DFT results

When tetragonal Ba$_{2}$MgAl$_{3}$Sn$_{4}$ (P$\bar{4}$m2, No. 115) is calculated with DFT (r2SCAN), the avg. Bader charge (Ba) is 1.26 e, the avg. Bader charge (Mg) is 1.41 e, the avg. Bader charge (Al) is 0.72 e and the avg. Bader charge (Sn) is -1.52 e.

When Ba2Au4ZnSn3 (P-4m2) is calculated with DFT (r2SCAN), the CIE L* is 81, the color coordinate a* is -3, the CIELAB b* is 6 and the CIELAB chroma C* is 7.

We ran DFT (r2SCAN) on tetragonal Y$_{2}$CoAl$_{8}$ (P4/mmm, No. 123) and found that its n(Y 4d) per atom summed over filled states is 2.7, its mean energy of the filled yttrium 4d states measured from the Fermi level is -2.55 eV, its n(Co 3d) per atom summed over filled states is 8.1, its mean energy of the filled cobalt 3d states measured from the Fermi level is -1.90 eV, its n(Al 3p) per atom summed over filled states is 2.1 and its mean energy of the filled aluminum 3p states measured from the Fermi level is -3.33 eV.

When triclinic Pd$_{2}$CuZn$_{9}$ (P$\bar{1}$, No. 2) is calculated with DFT (r2SCAN), the elastic stiffness constant C$_{24}$ is 0.7 GPa, the elastic stiffness constant C$_{25}$ is 13.8 GPa, the elastic stiffness constant C$_{26}$ is -6.8 GPa, the elastic stiffness constant C$_{34}$ is 4.7 GPa, the elastic stiffness constant C$_{35}$ is -31.5 GPa and the elastic stiffness constant C$_{36}$ is 5.0 GPa.

We ran r2SCAN+rVV10 on the 237Np Mössbauer spectrum of Rb3U3NpS8 (R-3m) and found that its isomer shift at Np nuclei (NpAl$_{2}$ standard) is 16 mm/s.

When tetragonal Ag$_{2}$MgSnTe$_{4}$ (I$\bar{4}$, No. 82) is calculated with r2SCAN+rVV10, the electron density-of-states effective mass is 0.15 m₀, the electron effective density of states (Nc) at 300 K is 1.5e+18 cm^-3, the CB1–CB2 separation is 1.35 eV, the effective mass of holes is 0.57 m₀, the m$_{dh}$* is 0.72 m₀ and the effective valence band density of states (300 K) is 1.5e+19 cm^-3.

When hexagonal LaRh$_{3}$Pt$_{2}$ (P6/mmm, No. 191) is calculated with DFT (r2SCAN), the real part ε$_{1}$ of the complex permittivity for 633 nm light is -12 and the optical dielectric constant (imaginary part, 633 nm) is 22.

When LaNiSb (P63mc) is calculated with DFT (r2SCAN), the abs(C$_{Q}$) for Ni is 20.2 MHz, the maximum nickel nuclear quadrupole resonance (NQR) frequency is 10.1 MHz, the antimony electric field gradient (V$_{zz}$) is -4.44 ×10²¹ V/m², the EFG asymmetry parameter η at the Sb site is 0.00, the abs(C$_{Q}$) for Sb is 58.3 MHz and the maximum antimony nuclear quadrupole resonance (NQR) frequency is 17.5 MHz.

We ran r2SCAN+rVV10 on orthorhombic BaBAsS$_{4}$ (Pnma, No. 62) and found that its abs(C$_{Q}$) for B is 2.35 MHz, its maximum boron nuclear quadrupole resonance (NQR) frequency is 1.18 MHz, its arsenic electric field gradient (V$_{zz}$) is -19.1 ×10²¹ V/m², its EFG asymmetry parameter η at the As site is 0.34, its abs(C$_{Q}$) for As is 143 MHz and its maximum arsenic nuclear quadrupole resonance (NQR) frequency is 73.1 MHz.

We ran DFT (r2SCAN) on Ca3RhGa2 (Pnma) and found that its intraband plasma frequency is 2.92 eV, its Fermi-surface rms average of v$_{F}$ is 3.72 ×10⁵ m/s, its ρ·λ is 24.2 ×10⁻¹⁶ Ω m², its ω$_{p}$,min is 1.60 eV, its highest plasma frequency ω$_{p}$ in any direction is 4.50 eV and its best-axis ρλ is 11.2 ×10⁻¹⁶ Ω m².

We ran DFT (r2SCAN) on tetragonal CuInV$_{4}$S$_{8}$ (I$\bar{4}$m2, No. 119) and found that its electron density-of-states effective mass is 4.4 m₀, its electron effective density of states (Nc) at 300 K is 2.4e+20 cm^-3, its energy separation to the next conduction band of the same spin is 0.02 eV, its effective mass of holes is 6.2 m₀, its m$_{dh}$* is 7.9 m₀ and its effective valence band density of states (300 K) is 5.6e+20 cm^-3.

We ran DFT (r2SCAN) on rhombohedral TlAl(BO$_{3}$)$_{2}$ (R$\bar{3}$, No. 148) and found that its distance between the nearest boron and oxygen atoms is 1.37 Å, its distance between the nearest aluminum and oxygen atoms is 1.91 Å and its distance between the nearest thallium and oxygen atoms is 2.28 Å.

When Hf6MoSb2 (P-62m) is calculated with DFT (r2SCAN), the n(Hf 5d) per atom summed over filled states is 3.1, the mean energy of the filled hafnium 5d states measured from the Fermi level is -2.02 eV, the n(Mo 4d) per atom summed over filled states is 5.5, the mean energy of the filled molybdenum 4d states measured from the Fermi level is -2.21 eV, the n(Sb 5s) per atom summed over filled states is 1.4 and the mean energy of the filled antimony 5s states measured from the Fermi level is -10.57 eV.

We ran DFT (r2SCAN) on tetragonal YAuO (P4/nmm, No. 129) and found that its imaginary part of the interband dielectric function at 3 eV is 9.4 and its imaginary part of the interband dielectric function at 5 eV is 5.8.

We ran DFT (r2SCAN) on orthorhombic Y$_{2}$ZrCu$_{4}$Si$_{4}$ (Immm, No. 71) and found that its formation energy per atom is -0.64 eV/atom.

When tetragonal Mn$_{3}$Pt$_{12}$In (P4/mmm, No. 123) is calculated with DFT (r2SCAN), the distance between the nearest manganese and platinum atoms is 2.75 Å, the shortest Pt–Pt bond length is 2.76 Å and the distance between the nearest platinum and indium atoms is 2.78 Å.

We ran r2SCAN+rVV10 shifted to the HSE06 gap on monoclinic NaAsF$_{4}$ (P2$_{1}$/c, No. 14) and found that its static refractive index n(0) is 1.51, its optical dielectric constant is 2.27, its optical constant n at 589 nm is 1.52, its birefringence in the long-wavelength limit is 0.079, its Δn(589 nm) is 0.085 and its ν$_{d}$ is 48.

When cubic Sr$_{3}$Ni$_{4}$Cu$_{4}$ (I$\bar{4}$3m, No. 217) is calculated with DFT (r2SCAN), the intraband plasma frequency is 0.82 eV, the Fermi-surface rms average of v$_{F}$ is 1.83 ×10⁵ m/s and the ρ·λ is 146 ×10⁻¹⁶ Ω m².

We ran r2SCAN shifted to the HSE06 gap on tetragonal Y$_{2}$O$_{2}$(SO$_{4}$) (I$\bar{4}$2m, No. 121) and found that its static refractive index n(0) is 1.79, its optical dielectric constant is 3.21, its optical constant n at 589 nm is 1.81, its birefringence in the long-wavelength limit is 0.047, its Δn(589 nm) is 0.050 and its ν$_{d}$ is 59.

We ran DFT (r2SCAN) on RbPbClF2 (Cmcm) and found that its V/N is 23.1 Å^3/atom.

When BaLaAg2 (P21/m) is calculated with DFT (r2SCAN), the reflectivity at 450 nm is 47 %, the reflectivity at 550 nm is 50 %, the reflectivity at 633 nm is 55 % and the reflectivity at 650 nm is 56 %.

When monoclinic SrCd(SeO$_{3}$)$_{2}$ (P2$_{1}$/c, No. 14) is calculated with DFT (r2SCAN), the electron effective mass along a direction 18° from [10$\bar{1}$] is 1.9 m₀, the electron effective mass along a direction 28° from [101] is 3.2 m₀ and the effective mass of electrons along the crystallographic b axis is 3.3 m₀.

When rhombohedral MgC$_{2}$S$_{2}$O$_{6}$F$_{6}$ (R$\bar{3}$, No. 148) is calculated with r2SCAN + spin-orbit coupling, the spin splitting of the valence band is 0.00 meV, the spin-splitting coefficient α$_{VB}$ is 0.00 eV Å, the CB spin splitting is 0.00 meV and the conduction-band spin-splitting coefficient α is 0.00 eV Å.

We ran DFT (r2SCAN) on orthorhombic Ni$_{2}$Pt$_{5}$Zn (Pbam, No. 55) and found that its distance between the nearest platinum and zinc atoms is 2.61 Å and its distance between the nearest nickel and platinum atoms is 2.64 Å.